DFT results

HSE06 hybrid DFT gives BrCl (P1) a calculated direct band gap of 2.13 eV.